Mo₃V₂W₂ [C2/m], (001)-plane biaxial strain: -0.75%
functional: r2SCAN
longest W bond length in the first coordination shell: 2.736 Å
εzz (z normal to the (001) plane): 0.661 %

FN₅Y₆ [C2/m]
functional: PET-MAD-S 1.6 (machine-learned potential)
remark: without LO-TO splitting
maximum zone-center phonon frequency (no LO-TO splitting): 527 cm-1

BiCu₆SbSe₈ [Amm2]
functional: HSE06
remark: doubtful: the average over energy may be far from the value at the Fermi level itself, and can even change the other way
electronic density of states near the Fermi level (within about 0.4 eV): 0.382 states/eV per atom

Ga₂NiRu₃ [P3̄m1]
functional: PET-OMat-S (machine-learned potential)
mean atomic volume: 13.4 A^3/atom

BeFe₂Si [Fm3̄m]
functional: r2SCAN
enthalpy of formation: -0.13 eV atom⁻¹

BaSbO3 [C2/m]
functional: PBEsol
remark: doubtful
electron band mass: 0.27 m_e

WPd3 [Pm-3n]
functional: HSE06
bulk elastic modulus: 248 GPa

ScZr2Au3Al3 [Amm2], -1% biaxial strain in the (001) plane
functional: LDA
calculated VBM–CBM gap: 0.00 eV

Fe₄Si₃Ti [P4/mmm], (001)-plane biaxial strain: -1%
functional: HSE06
calculated VBM–CBM gap: 1.12 eV

IrRbS₂ [P6₃/mmc]
functional: PET-OMat-S (machine-learned potential)
enthalpy of formation: -0.66 eV atom⁻¹

GeVW [P4/nmm]
functional: PET-OMat-S (machine-learned potential)
mean atomic volume: 15.6 A^3/atom

N₇Ru₃Ti₂Zr₂ [R3m]
functional: HSE06
calculated VBM–CBM gap: 0.00 eV